{"formula": "CuAu-ordered CuAlSe2", "sg": "P-4m2", "case": "-0.8% uniaxial deformation along [110]", "xc": "DFT (LDA)", "remark": "without LO-TO splitting", "top optical phonon [cm-1]": 381}
{"formula": "Pt4Sb", "sg": "I4/m", "xc": "DFT-PBEsol", "remark": "without LO-TO splitting", "top optical phonon [cm-1]": 156}
{"formula": "TiCoIrAl", "sg": "Pmmm", "xc": "DFT-PBEsol", "remark": "without LO-TO splitting", "top optical phonon [cm-1]": 382}
{"formula": "YAlF6", "sg": "Fm-3m", "case": "biaxially strained by -3% in the (001) plane", "xc": "DFT-r2SCAN", "remark": "without LO-TO splitting", "top optical phonon [cm-1]": 732}
{"formula": "Mn4Al3Si", "sg": "P4/mmm", "xc": "PET-OMat-S (machine-learned potential)", "remark": "without LO-TO splitting", "top optical phonon [cm-1]": 348}
{"formula": "NbNi2", "sg": "Immm", "case": "biaxially strained by +2.4% in the (001) plane", "xc": "DFT-r2SCAN", "remark": "without LO-TO splitting", "top optical phonon [cm-1]": 233}
{"formula": "Sr2ScTaO6", "sg": "R-3", "xc": "DFT-r2SCAN", "remark": "without LO-TO splitting", "top optical phonon [cm-1]": 840}
{"formula": "2H-YCuO2", "case": "+1.6% [0001] uniaxial strain, lateral dimensions fixed", "xc": "DFT-r2SCAN", "remark": "without LO-TO splitting", "top optical phonon [cm-1]": 705}